When Moᵢ in wurtzite GaN (charge +2, spin 1, about Cs symmetry, nucleus: Mo with 6 N at 2.08 to 2.43 Å and 5 Ga at 2.31 to 2.69 Å, part of the defect and with the most spin) is calculated with HSE06 (remark: transition-metal guests' couplings missed their lab check; the orbital term is left out, and may be large), the principal ⁹⁵Mo hyperfine value (smallest in size) is 55.1 MHz, the principal ⁹⁵Mo hyperfine value (middle in size) is 80.9 MHz, the principal ⁹⁵Mo hyperfine value (largest in size) is 96.9 MHz and the core-polarization part of the isotropic ⁹⁵Mo hyperfine coupling is 14.1 MHz.